Relaxed structures from a DFT study of these cases:
- an O vacancy with added F near the interface of amorphous Al2O3 on amorphous SiO2
- an O vacancy near the interface of amorphous Al2O3 on amorphous SiO2

They can include metastable forms and reference structures, such as a clean host or a free molecule. Learned potentials proposed many of the starting structures, and made any amorphous part.

A periodic cell (Al52FO147Si35, charge +1), relaxed in r2SCAN:
235
Lattice="11 0 0 0 11 0 0 0 24.3453" pbc="T T T"
Al 2.398 8.448 0.006
Al 5.402 1.001 0.098
Al 2.525 2.895 0.095
O 2.918 6.353 0.158
Si 7.158 7.392 0.227
O 4.204 8.738 0.326
O 1.064 1.951 0.364
Si 8.933 5.137 0.388
O 4.092 2.126 0.463
Al 6.039 4.782 0.553
O 2.371 10.326 0.568
Al 0.856 0.225 0.797
Al 10.544 2.797 0.862
O 7.693 4.327 1.125
O 9.501 1.51 1.24
O 6.106 6.512 1.163
Al 9.896 7.755 1.184
O 8.133 8.292 1.215
O 9.574 6.036 1.62
Al 3.836 10.059 1.552
O 5.181 0.194 1.711
O 2.693 3.689 1.725
O 1.922 8.019 1.669
Al 2.436 6.338 1.888
O 5.481 4.058 2.044
Al 4.211 2.901 2.134
O 10.947 3.531 2.42
Al 8.555 1.224 2.618
O 10.582 8.475 2.574
O 0.621 10.858 2.551
Al 7.476 9.053 2.808
O 7.53 10.796 2.789
O 1.226 5.542 2.875
Al 5.485 6.745 2.896
Al 1.297 9.193 2.865
Al 7.173 4.059 2.962
Al 10.358 5.149 2.95
O 5.879 8.418 2.964
O 7.124 2.235 3.104
Al 1.578 3.688 3.126
O 3.088 9.916 3.126
Al 5.968 0.831 3.245
O 3.734 6.421 3.16
O 4.442 1.968 3.615
O 8.79 4.375 3.666
O 1.696 1.995 3.835
O 6.395 5.548 3.917
Al 0.345 0.88 3.985
O 9.59 1.263 4.056
O 8.474 8.323 4.051
O 10.236 6.2 4.346
Al 10.279 7.935 4.297
O 2.771 4.083 4.421
O 1.024 8.542 4.515
Al 3.88 10.313 4.626
O 5.584 10.803 4.676
Al 3.074 5.763 4.75
Al 3.155 2.332 4.951
Al 9.16 5.08 5.312
O 3.604 8.773 5.455
O 0.269 10.858 5.524
O 3.01 0.533 5.577
Al 9.431 2.127 5.59
O 10.965 2.935 5.582
Al 6.261 5.863 5.717
Al 7.953 8.136 5.732
O 4.425 5.738 5.855
O 6.194 7.665 5.989
Al 1.953 8.343 5.967
O 8.426 3.508 6.062
O 8.083 6.303 6.057
O 2.023 6.585 6.105
O 8.022 9.918 6.146
O 9.899 8.247 6.186
Al 6.546 10.914 6.219
Al 1.644 0.139 6.606
O 6.602 1.546 6.649
Al 9.764 10.204 6.574
O 3.497 2.943 6.655
O 10.354 5.312 6.688
Al 4.776 8.381 6.669
O 9.463 0.986 6.943
O 6.104 4.508 6.97
Al 7.112 3.08 7.129
Al 0.024 3.77 7.07
Al 4.332 4.482 7.243
O 5.614 9.862 7.245
O 1.869 9.533 7.358
Al 9.798 6.756 7.521
O 1.548 4.182 7.749
O 1.325 1.382 7.798
Al 1.844 5.905 7.771
O 3.991 8.313 8.225
Al 2.541 2.767 8.292
O 10.392 10.221 8.3
Al 10.555 1.171 8.396
O 10.134 2.986 8.4
O 3.502 5.702 8.391
O 0.446 6.891 8.448
O 8.833 8.043 8.514
O 8.697 5.604 8.699
O 7.34 3.251 8.941
O 4.289 3.438 8.926
Al 5.483 9.32 8.914
Al 2.713 9.42 9.018
Al 8.982 3.955 9.303
Al 7.749 6.936 9.328
F 6.678 10.786 9.402
Al 9.782 9.116 9.518
O 6.266 7.888 9.604
O 4.266 10.213 9.717
Al 5.815 3.692 9.755
O 1.898 2.67 9.996
O 10.685 1.008 10.217
Al 3.653 5.356 10.193
Al 0.767 6.879 10.218
O 2.029 8.161 10.223
O 2.048 10.71 10.214
O 1.715 5.409 10.274
O 5.583 5.308 10.355
Al 6.592 0.911 10.719
O 9.098 9.977 10.814
Al 1.437 1.205 10.88
O 8.203 1.403 10.936
O 9.75 4.123 10.856
O 10.258 7.632 10.853
O 5.863 2.55 11.124
O 7.815 6.74 11.071
Si 9.475 0.479 11.209
O 4.014 6.885 11.199
Al 5.873 6.953 11.204
Al 1.496 3.884 11.314
Al 3.686 10.634 11.291
O 3.315 4.154 11.7
Si 2.855 7.929 11.675
O 5.558 0.023 11.843
Si 9.077 7.21 12.005
O 3.008 1.016 12.127
O 0.825 2.291 12.233
O 7.569 4.149 12.312
O 3.429 9.248 12.291
Si 9.191 4.357 12.35
O 1.693 7.192 12.514
Si 6.4 3.119 12.634
O 9.978 0.639 12.735
O 0.861 4.751 12.713
O 6.06 7.792 12.724
O 9.486 5.885 12.813
O 8.611 8.323 13.058
Si 10.645 2.002 13.348
Si 3.664 4.103 13.309
Si 5.958 0.308 13.435
O 6.762 1.738 13.407
O 9.648 3.253 13.409
O 5.277 3.993 13.384
Si 1.517 5.921 13.559
Si 7.106 8.478 13.728
Si 3.157 1.178 13.752
O 6.852 10.091 13.929
O 3.077 2.771 14.037
O 3.022 5.416 14.015
O 4.583 0.554 14.215
O 2.053 0.295 14.501
O 0.599 6.469 14.733
O 0.002 1.732 14.884
O 7.085 7.836 15.201
Si 0.964 0.677 15.642
Si 10.945 6.561 16.199
O 0.194 10.385 16.167
O 9.778 5.455 16.413
O 10.294 8.021 16.453
O 1.722 1.378 16.849
Si 6.88 7.907 16.809
O 1.145 6.326 17.233
O 5.395 7.376 17.167
Si 10.667 9.352 17.295
O 7.116 9.477 17.262
O 7.782 6.76 17.507
O 8.178 1.221 17.611
O 1.737 3.803 17.668
Si 8.821 5.549 17.733
O 8.175 4.049 17.942
O 3.236 8.43 17.919
O 9.445 9.994 18.111
Si 7.971 10.627 18.086
Si 1.847 2.283 18.16
Si 1.881 5.307 18.229
O 3.431 5.776 18.22
Si 4.238 7.194 18.255
O 0.724 8.98 18.438
Si 8.01 2.557 18.595
O 3.293 2.02 18.837
O 9.745 6.101 18.951
Si 2.21 9.032 19.01
O 6.521 2.312 19.22
O 0.741 1.81 19.267
O 2.563 10.555 19.329
O 7.267 10.79 19.544
O 1.131 5.308 19.672
O 4.763 7.304 19.802
Si 3.32 0.83 19.941
O 9.055 2.484 19.854
Si 6.325 0.979 20.146
O 4.823 0.429 20.222
Si 10.683 5.797 20.241
O 2.368 8.102 20.326
Si 0.814 1.453 20.868
Si 3.71 7.523 21.029
O 9.767 4.757 21.058
O 2.412 1.322 21.218
Si 9.575 3.195 21.232
O 10.986 6.926 21.316
O 0.057 0.121 21.356
O 6.636 1.362 21.654
O 0.038 2.629 21.651
O 3.427 6.19 21.883
O 4.329 8.636 22.024
O 9.898 9.019 22.151
O 8.507 2.954 22.42
Si 0.014 7.913 22.579
Si 10.131 10.549 22.577
O 8.74 0.348 22.719
Si 7.726 1.59 22.805
O 1.524 8.403 22.889
O 2.516 4.071 23.217
Si 3.464 5.363 23.272
Si 5.09 9.147 23.321
O 5.198 10.717 23.34
O 6.486 8.336 23.491
O 4.99 4.892 23.58
O 8.029 6.205 23.853
O 10.522 7.333 24.009
O 10.804 10.488 24.031
O 6.905 1.786 24.18
O 10.05 4.152 24.222

A periodic cell (Al52FO147Si35, charge -1), relaxed in r2SCAN:
235
Lattice="11 0 0 0 11 0 0 0 24.3453" pbc="T T T"
Al 2.534 2.929 0.145
Al 2.409 8.476 0.061
Al 5.371 1.009 0.155
O 2.905 6.351 0.193
Si 7.173 7.451 0.278
O 1.082 1.967 0.384
Si 8.925 5.171 0.421
O 4.226 8.708 0.363
O 4.11 2.188 0.526
Al 6.033 4.856 0.604
O 2.453 10.327 0.628
Al 0.941 0.233 0.833
Al 10.543 2.824 0.856
O 7.677 4.37 1.145
O 9.47 1.549 1.186
O 6.105 6.579 1.192
Al 9.901 7.785 1.266
O 8.141 8.334 1.279
O 9.579 6.058 1.647
O 5.186 0.192 1.746
O 2.669 3.763 1.738
O 1.874 8.018 1.686
Al 3.901 9.991 1.665
Al 2.413 6.339 1.926
O 5.471 4.159 2.099
Al 4.195 3.01 2.192
O 10.938 3.582 2.387
Al 8.564 1.279 2.6
O 10.554 8.54 2.647
O 0.701 10.86 2.572
O 7.542 10.856 2.793
O 1.199 5.573 2.923
Al 5.467 6.804 2.943
Al 7.46 9.117 2.882
Al 1.324 9.178 2.945
Al 7.154 4.139 3.035
Al 10.343 5.173 3.001
O 5.844 8.492 2.962
O 7.133 2.292 3.119
Al 1.544 3.731 3.172
O 3.718 6.469 3.167
O 3.149 9.791 3.219
Al 5.955 0.885 3.274
O 4.475 2.031 3.608
O 8.788 4.402 3.685
O 1.674 2.062 3.853
Al 0.415 0.862 4.021
O 9.668 1.336 3.988
O 6.401 5.667 3.97
O 8.416 8.412 4.152
O 2.822 4.108 4.377
O 10.197 6.266 4.353
Al 10.247 7.995 4.383
O 1.021 8.534 4.565
O 5.612 10.841 4.685
Al 3.083 5.789 4.779
Al 3.942 10.178 4.775
Al 3.192 2.347 4.944
O 2.998 0.552 5.432
Al 9.415 2.361 5.417
O 10.855 3.334 5.413
Al 9.173 5.158 5.363
O 0.347 10.922 5.556
O 4.456 5.715 5.814
Al 6.242 6.014 5.848
O 3.635 8.813 5.775
Al 7.94 8.226 5.887
O 8.339 3.627 6.034
O 8.05 6.382 6.016
Al 1.997 8.336 6.008
O 2 6.558 6.086
Al 6.546 0.035 6.229
O 9.868 8.329 6.225
O 8.014 10.043 6.192
O 6.216 7.773 6.487
Al 9.781 10.43 6.454
O 3.563 3.006 6.627
Al 1.836 0.178 6.748
O 9.447 1.223 6.743
O 6.509 1.675 6.67
O 10.34 5.431 6.749
Al 0.046 3.865 7.053
O 6.113 4.646 7.102
Al 7.088 3.188 7.162
Al 4.328 4.576 7.258
O 1.538 9.425 7.402
O 5.561 10.193 7.368
O 1.12 1.562 7.63
Al 9.849 6.887 7.593
O 1.609 4.203 7.712
Al 1.842 5.931 7.772
Al 5.266 8.485 7.844
Al 4.21 0.012 8.192
Al 2.571 2.666 8.227
O 10.078 10.492 8.231
Al 10.458 1.329 8.316
O 3.537 5.947 8.334
O 10.09 3.113 8.382
O 0.472 6.922 8.464
O 8.73 8.102 8.499
O 8.73 5.655 8.721
O 3.877 9.155 8.767
O 7.319 3.283 8.984
O 4.221 3.661 8.983
Al 2.183 9.381 9.071
Al 8.924 9.668 9.222
Al 8.948 4.024 9.344
Al 7.674 6.919 9.256
O 6.062 7.623 9.275
F 7.315 10.414 9.336
O 4.942 0.526 9.723
Al 5.787 3.649 9.85
O 1.921 2.691 9.957
Al 3.678 5.323 10.104
O 2.267 10.804 10.111
O 10.757 1.057 10.192
O 1.756 5.409 10.204
Al 0.659 6.805 10.231
O 1.806 8.177 10.362
Al 6.538 0.751 10.515
O 5.569 5.253 10.469
O 8.196 1.242 10.822
Al 1.51 1.241 10.85
O 9.69 4.129 10.916
O 9.395 9.894 10.854
O 7.716 6.865 11.014
O 3.959 6.891 11.067
Al 5.802 6.966 11.111
O 10.278 7.26 11.114
Al 3.964 10.797 11.08
Si 9.553 0.455 11.178
O 5.883 2.468 11.177
Al 1.528 3.926 11.284
Si 2.896 7.984 11.631
O 3.304 4.125 11.742
O 3.629 9.329 11.938
O 5.764 10.878 11.878
O 3.074 0.986 12.079
Si 8.994 7.12 12.05
O 0.892 2.345 12.229
O 7.547 4.013 12.365
Si 9.13 4.321 12.418
O 0.862 4.941 12.593
O 10.015 0.692 12.71
Si 6.388 2.985 12.671
O 5.977 7.747 12.704
O 2.004 7.348 12.804
O 9.195 5.819 12.985
O 8.535 8.28 13.075
Si 10.709 2.025 13.33
Si 3.657 3.998 13.337
Si 6.043 0.215 13.45
O 6.824 1.65 13.491
O 9.731 3.275 13.469
O 5.262 3.842 13.451
Si 1.601 5.962 13.567
Si 3.204 1.083 13.701
Si 7.036 8.393 13.726
O 3.058 2.658 14.055
O 3.002 5.272 14.103
O 6.836 9.987 14.077
O 4.623 0.472 14.17
O 2.1 0.191 14.465
O 0.616 6.41 14.751
O 0.084 1.699 14.86
O 7.008 7.7 15.197
Si 1.031 0.63 15.598
Si 10.967 6.528 16.2
O 0.243 10.363 16.172
O 9.804 5.427 16.462
O 10.319 7.994 16.458
O 1.786 1.341 16.815
Si 6.861 7.847 16.793
O 5.389 7.326 17.222
O 7.116 9.426 17.231
O 1.151 6.311 17.267
Si 10.685 9.334 17.281
O 7.783 6.732 17.524
O 8.169 1.197 17.602
O 1.734 3.777 17.679
Si 8.836 5.539 17.765
O 3.219 8.382 17.94
O 8.194 4.032 17.982
Si 7.964 10.588 18.045
Si 1.873 2.245 18.125
O 9.445 9.978 18.071
Si 1.866 5.277 18.256
O 3.42 5.738 18.287
Si 4.227 7.157 18.297
O 0.717 8.979 18.46
Si 8.026 2.526 18.599
O 3.317 2.002 18.822
O 9.735 6.119 18.995
Si 2.206 9.015 19.023
O 0.765 1.764 19.232
O 6.544 2.282 19.244
O 2.593 10.536 19.311
O 7.257 10.739 19.505
O 1.102 5.271 19.696
O 4.748 7.3 19.842
Si 3.338 0.816 19.928
O 9.08 2.432 19.851
Si 6.351 0.932 20.148
O 4.837 0.417 20.23
Si 10.665 5.777 20.284
O 2.362 8.115 20.361
Si 0.831 1.452 20.843
O 9.713 4.728 21.053
Si 3.702 7.534 21.073
O 2.425 1.309 21.197
Si 9.582 3.159 21.23
O 0.048 0.146 21.348
O 10.995 6.857 21.405
O 0.081 2.657 21.606
O 6.697 1.267 21.653
O 3.415 6.198 21.915
O 4.353 8.639 22.055
O 9.971 9.018 22.15
O 8.542 2.872 22.425
Si 0.05 7.9 22.632
Si 10.182 10.545 22.602
O 8.763 0.281 22.787
Si 7.746 1.524 22.84
O 1.567 8.382 22.92
O 2.538 4.07 23.229
Si 3.464 5.377 23.311
Si 5.089 9.168 23.364
O 5.141 10.742 23.37
O 6.516 8.408 23.534
O 5 4.932 23.611
O 8.039 6.265 23.891
O 10.911 10.515 24.024
O 10.532 7.398 24.075
O 6.89 1.75 24.18
O 10.023 4.183 24.21

A periodic cell (Al52FO147Si35, net moment 1 μB), relaxed in r2SCAN:
235
Lattice="11 0 0 0 11 0 0 0 24.3453" pbc="T T T"
Al 2.432 8.414 0.071
Al 5.379 0.99 0.155
Al 2.545 2.913 0.16
O 2.906 6.34 0.205
Si 7.18 7.428 0.276
O 1.097 1.948 0.399
Si 8.938 5.151 0.43
O 4.244 8.684 0.384
O 4.121 2.172 0.536
Al 6.039 4.834 0.603
O 2.455 10.285 0.646
Al 0.954 0.205 0.799
Al 10.558 2.802 0.862
O 9.476 1.535 1.192
O 7.686 4.352 1.158
O 6.114 6.558 1.201
Al 9.904 7.764 1.27
O 8.143 8.311 1.286
O 9.593 6.035 1.662
O 1.9 7.99 1.716
Al 3.902 9.967 1.678
O 5.178 0.179 1.757
O 2.678 3.725 1.776
Al 2.421 6.306 1.943
O 5.475 4.139 2.105
Al 4.212 2.975 2.201
O 10.955 3.542 2.414
O 0.689 10.844 2.544
Al 8.54 1.269 2.581
O 10.569 8.521 2.65
O 7.534 10.838 2.797
Al 5.472 6.78 2.94
Al 7.457 9.096 2.87
Al 1.331 9.169 2.937
Al 7.162 4.12 3.027
Al 10.36 5.146 3.011
O 1.222 5.538 2.967
O 5.84 8.472 2.985
O 7.118 2.275 3.122
Al 1.556 3.686 3.206
O 3.728 6.431 3.183
Al 5.951 0.863 3.273
O 3.152 9.8 3.252
O 4.466 2.007 3.64
O 8.796 4.374 3.702
Al 0.363 0.862 3.948
O 1.685 2.001 3.909
O 9.636 1.343 3.981
O 6.41 5.643 3.971
O 8.424 8.399 4.141
O 2.809 4.063 4.436
O 10.196 6.258 4.351
Al 10.255 7.987 4.376
O 1.039 8.538 4.575
O 5.615 10.834 4.699
Al 3.071 5.755 4.779
Al 3.968 10.138 4.8
Al 3.2 2.317 4.984
Al 9.421 2.359 5.417
O 10.873 3.315 5.428
Al 9.159 5.164 5.355
O 0.283 10.906 5.486
O 3.046 0.503 5.57
O 4.449 5.681 5.816
Al 6.24 5.987 5.825
O 3.678 8.771 5.818
Al 7.928 8.212 5.859
O 8.046 6.376 6.021
Al 2.023 8.31 6
O 8.355 3.62 6.061
O 2.002 6.546 6.098
Al 6.56 0.035 6.219
O 9.867 8.338 6.219
O 8.009 10.034 6.172
O 6.202 7.75 6.418
Al 9.747 10.408 6.451
Al 1.667 0.139 6.612
O 9.48 1.215 6.749
O 6.509 1.656 6.721
O 3.558 2.959 6.69
O 10.329 5.456 6.742
Al 0.014 3.904 7.044
O 6.115 4.633 7.104
Al 7.097 3.181 7.18
Al 4.336 4.573 7.269
O 5.603 10.139 7.346
O 1.578 9.476 7.372
Al 9.84 6.91 7.589
O 1.217 1.475 7.681
O 1.582 4.225 7.7
Al 1.839 5.95 7.798
Al 5.226 8.416 7.76
O 10.096 10.474 8.224
Al 4.33 10.911 8.236
Al 10.491 1.314 8.327
Al 2.53 2.767 8.253
O 3.542 5.957 8.334
O 10.12 3.103 8.386
O 0.471 6.97 8.453
O 8.711 8.115 8.486
O 8.739 5.662 8.727
O 3.865 9.169 8.714
O 7.329 3.295 8.997
O 4.208 3.674 8.997
Al 2.171 9.401 9.069
Al 7.656 6.921 9.235
O 6.034 7.608 9.216
Al 8.924 9.671 9.228
Al 8.969 4.026 9.349
F 7.329 10.454 9.334
O 4.972 0.573 9.706
Al 5.79 3.675 9.854
O 1.899 2.735 9.953
O 2.346 10.89 9.996
Al 3.671 5.344 10.123
O 10.792 1.039 10.192
O 1.738 5.445 10.172
Al 0.64 6.842 10.23
O 1.788 8.225 10.361
Al 6.575 0.798 10.518
O 5.557 5.275 10.473
O 8.233 1.277 10.819
Al 1.53 1.274 10.85
O 9.729 4.144 10.911
O 9.395 9.911 10.856
O 3.945 6.929 11.05
O 7.692 6.906 10.993
Al 5.792 6.991 11.107
O 10.251 7.296 11.093
Al 3.996 10.851 11.085
Si 9.574 0.467 11.188
O 5.885 2.487 11.171
Al 1.493 3.97 11.286
Si 2.889 8.02 11.63
O 3.284 4.168 11.723
O 3.622 9.373 11.894
O 5.768 10.92 11.863
Si 8.971 7.151 12.039
O 3.043 1.004 12.058
O 0.887 2.385 12.221
O 7.559 4.024 12.322
Si 9.141 4.343 12.407
O 0.849 5.005 12.576
O 10.038 0.71 12.713
Si 6.392 3.017 12.666
O 5.956 7.776 12.695
O 1.999 7.395 12.802
O 9.18 5.845 12.961
O 8.51 8.305 13.064
Si 10.715 2.053 13.339
Si 3.654 4.04 13.32
Si 6.038 0.246 13.447
O 5.261 3.888 13.419
O 6.817 1.682 13.487
O 9.731 3.3 13.465
Si 1.591 6.007 13.572
Si 3.184 1.115 13.692
Si 7.015 8.413 13.73
O 3.058 2.692 14.024
O 4.605 0.499 14.136
O 2.997 5.309 14.083
O 6.82 10.012 14.066
O 2.079 0.22 14.443
O 0.608 6.441 14.753
O 0.088 1.731 14.866
O 6.986 7.724 15.196
Si 1.026 0.647 15.604
Si 10.963 6.545 16.211
O 0.236 10.382 16.172
O 9.803 5.439 16.463
O 10.317 8.011 16.462
O 1.809 1.349 16.805
Si 6.856 7.858 16.801
O 5.388 7.328 17.23
O 7.111 9.437 17.236
O 1.153 6.316 17.266
Si 10.681 9.351 17.288
O 7.787 6.743 17.515
O 8.155 1.207 17.603
O 1.729 3.779 17.668
Si 8.832 5.545 17.768
O 3.211 8.369 17.943
O 8.189 4.039 17.981
Si 1.875 2.25 18.123
O 9.441 9.995 18.074
Si 7.956 10.601 18.053
Si 1.864 5.275 18.253
O 3.42 5.729 18.285
Si 4.223 7.15 18.302
O 0.714 8.991 18.462
Si 8.015 2.534 18.602
O 3.313 2.011 18.831
O 9.73 6.119 19.002
Si 2.205 9.017 19.024
O 0.758 1.761 19.216
O 6.534 2.293 19.251
O 2.604 10.538 19.292
O 7.254 10.751 19.515
O 1.099 5.265 19.692
O 4.738 7.29 19.85
Si 3.334 0.815 19.928
O 9.067 2.433 19.856
O 4.832 0.423 20.243
Si 6.343 0.944 20.156
Si 10.664 5.768 20.287
O 2.356 8.126 20.37
Si 0.817 1.438 20.825
O 9.713 4.721 21.063
Si 3.691 7.526 21.077
O 2.407 1.29 21.194
Si 9.579 3.152 21.234
O 0.02 0.13 21.309
O 0.006 6.838 21.416
O 0.076 2.639 21.603
O 6.682 1.285 21.665
O 3.4 6.187 21.921
O 4.345 8.614 22.076
O 9.972 8.996 22.151
O 8.553 2.861 22.444
Si 0.054 7.883 22.638
Si 10.172 10.532 22.573
O 8.747 0.257 22.774
Si 7.747 1.513 22.841
O 1.57 8.359 22.942
O 2.534 4.061 23.256
Si 3.463 5.366 23.312
Si 5.094 9.145 23.374
O 5.147 10.718 23.383
O 6.523 8.384 23.537
O 4.998 4.924 23.619
O 8.047 6.239 23.901
O 10.915 10.523 23.99
O 10.532 7.381 24.084
O 6.903 1.728 24.198
O 10.043 4.167 24.233

A periodic cell (Al52FO147Si35, charge +1), relaxed in HSE06:
235
Lattice="11 0 0 0 11 0 0 0 24.3453" pbc="T T T"
Al 2.385 8.398 0.04
Al 5.378 0.997 0.116
Al 2.521 2.901 0.14
O 2.891 6.337 0.2
Si 7.133 7.405 0.255
O 1.064 1.952 0.38
Si 8.906 5.142 0.418
O 4.184 8.714 0.352
O 4.097 2.153 0.507
Al 6.014 4.812 0.592
O 2.352 10.284 0.603
Al 0.853 0.217 0.76
Al 10.536 2.8 0.861
O 9.493 1.509 1.221
O 7.662 4.343 1.157
O 6.079 6.536 1.192
Al 9.86 7.749 1.213
O 8.103 8.293 1.252
O 9.566 6.027 1.646
Al 3.82 10.032 1.583
O 5.146 0.189 1.73
O 1.883 7.987 1.698
O 2.668 3.692 1.77
Al 2.41 6.311 1.931
O 5.458 4.098 2.088
Al 4.197 2.932 2.175
O 10.943 3.535 2.417
O 0.618 10.862 2.517
Al 8.524 1.244 2.582
O 10.535 8.511 2.585
Al 7.431 9.076 2.827
O 7.502 10.82 2.786
Al 5.46 6.756 2.925
Al 1.267 9.192 2.856
Al 7.15 4.091 2.996
Al 10.343 5.138 2.986
O 1.22 5.528 2.956
O 5.837 8.435 2.995
O 7.103 2.253 3.103
Al 5.942 0.848 3.245
Al 1.552 3.679 3.186
O 3.713 6.422 3.184
O 3.078 9.881 3.168
O 4.432 1.982 3.636
O 8.778 4.365 3.697
Al 0.332 0.888 3.922
O 1.68 1.994 3.895
O 6.388 5.593 3.949
O 9.596 1.323 4.001
O 8.417 8.376 4.083
O 10.183 6.247 4.33
Al 10.218 7.976 4.31
O 2.779 4.062 4.452
O 0.987 8.557 4.504
Al 3.873 10.301 4.662
O 5.562 10.832 4.682
Al 3.054 5.748 4.763
Al 3.171 2.338 4.991
Al 9.133 5.164 5.332
Al 9.409 2.33 5.442
O 10.897 3.219 5.461
O 0.27 10.898 5.46
O 3.016 0.539 5.609
O 3.579 8.816 5.605
O 4.418 5.715 5.832
Al 6.237 5.929 5.765
Al 7.917 8.2 5.784
Al 1.892 8.333 5.945
O 8.031 6.375 6.032
O 8.384 3.622 6.08
O 2.009 6.593 6.103
O 7.995 10.02 6.108
Al 6.528 0.021 6.205
O 6.136 7.721 6.178
O 9.857 8.329 6.175
Al 9.726 10.396 6.408
Al 1.615 0.151 6.583
O 6.577 1.644 6.644
O 3.537 2.964 6.715
O 10.315 5.428 6.71
O 9.487 1.186 6.776
Al 4.753 8.532 6.858
Al 10.983 3.88 7.042
O 6.104 4.589 7.039
Al 7.108 3.157 7.167
Al 4.339 4.558 7.272
O 1.734 9.509 7.346
O 5.626 10.001 7.272
Al 9.808 6.848 7.577
O 1.288 1.439 7.723
O 1.541 4.225 7.706
Al 1.831 5.941 7.797
O 10.217 10.424 8.15
Al 10.529 1.285 8.317
Al 2.515 2.812 8.258
O 3.524 5.882 8.331
O 10.132 3.073 8.403
O 0.455 6.931 8.448
O 8.786 8.041 8.506
O 4.039 8.754 8.526
O 8.706 5.649 8.75
O 7.339 3.281 8.985
O 4.26 3.649 9.017
Al 2.46 9.383 9.001
Al 5.693 9.551 8.983
F 7.472 10.236 9.03
Al 9.109 9.59 9.167
Al 8.973 4.013 9.351
Al 7.758 6.951 9.43
O 6.283 7.975 9.662
O 5.246 0.055 9.808
Al 5.84 3.722 9.849
O 1.943 2.711 9.96
O 2.518 10.872 9.957
Al 3.705 5.352 10.123
O 10.827 0.973 10.167
O 1.764 5.444 10.204
Al 0.687 6.865 10.226
O 1.901 8.215 10.275
O 5.643 5.357 10.381
Al 6.523 0.885 10.768
O 8.221 1.128 10.754
Al 1.588 1.225 10.828
O 9.449 9.842 10.811
O 9.69 4.125 10.923
O 4.011 6.879 11.12
O 10.313 7.278 11.147
Al 4.026 10.807 11.149
Si 9.603 0.394 11.154
O 5.898 2.541 11.214
O 7.787 6.747 11.163
Al 5.87 7.009 11.249
Al 1.542 3.943 11.298
Si 2.915 7.969 11.608
O 3.335 4.165 11.72
O 3.682 9.301 11.882
O 5.719 0.019 12.077
O 3.08 0.963 12.099
Si 9.069 7.113 12.149
O 0.904 2.32 12.189
O 7.565 4.07 12.388
Si 9.167 4.329 12.438
O 0.884 4.918 12.613
O 10.035 0.661 12.673
O 1.944 7.354 12.715
Si 6.399 3.08 12.752
O 6.025 7.837 12.785
O 9.306 5.802 13.053
O 8.585 8.297 13.133
Si 10.729 1.993 13.306
Si 3.65 4.066 13.333
O 9.729 3.223 13.434
O 5.257 3.948 13.462
Si 6.048 0.308 13.642
O 6.823 1.753 13.577
Si 1.579 5.992 13.565
Si 3.201 1.123 13.742
Si 7.095 8.457 13.812
O 3.057 2.71 14.006
O 3.006 5.346 14.075
O 6.89 10.064 14.156
O 4.613 0.571 14.313
O 2.091 0.204 14.441
O 0.609 6.46 14.735
O 0.081 1.67 14.83
O 7.047 7.747 15.252
Si 1.023 0.613 15.598
Si 10.951 6.534 16.195
O 0.244 10.348 16.162
O 9.778 5.44 16.423
O 10.311 7.997 16.456
O 1.798 1.343 16.778
Si 6.86 7.849 16.853
O 1.141 6.278 17.237
O 5.385 7.308 17.223
Si 10.677 9.332 17.284
O 7.095 9.421 17.298
O 8.139 1.187 17.587
O 7.777 6.721 17.552
O 1.707 3.755 17.658
Si 8.823 5.516 17.742
O 8.178 4.013 17.926
O 3.2 8.33 17.924
Si 1.861 2.229 18.106
O 9.442 9.99 18.061
Si 7.958 10.594 18.075
Si 1.857 5.25 18.233
O 3.414 5.697 18.25
Si 4.213 7.116 18.285
O 0.71 8.969 18.451
Si 7.999 2.523 18.571
O 3.297 1.994 18.811
O 9.737 6.058 18.97
Si 2.204 8.992 19
O 0.746 1.717 19.185
O 6.517 2.292 19.214
O 2.611 10.512 19.245
O 7.274 10.774 19.541
O 1.109 5.258 19.676
O 9.05 2.439 19.822
O 4.723 7.25 19.834
Si 3.324 0.79 19.894
Si 6.325 0.958 20.134
O 4.825 0.41 20.204
Si 10.666 5.743 20.26
O 2.355 8.115 20.353
Si 0.801 1.397 20.79
O 9.733 4.703 21.058
Si 3.682 7.509 21.055
O 2.388 1.242 21.16
Si 9.579 3.134 21.2
O 10.989 0.103 21.282
O 10.983 6.84 21.366
O 6.621 1.337 21.647
O 0.07 2.606 21.561
O 3.393 6.188 21.924
O 4.324 8.612 22.045
O 9.921 8.975 22.121
O 8.561 2.84 22.415
Si 10.114 10.513 22.526
Si 0.007 7.866 22.597
O 8.687 0.235 22.704
Si 7.72 1.514 22.795
O 1.514 8.344 22.926
O 2.508 4.063 23.256
Si 3.445 5.359 23.305
Si 5.059 9.143 23.344
O 5.125 10.713 23.371
O 6.47 8.362 23.529
O 4.971 4.905 23.617
O 7.998 6.211 23.892
O 10.477 7.343 24.035
O 10.828 10.518 23.957
O 6.904 1.722 24.172
O 10.006 4.151 24.238
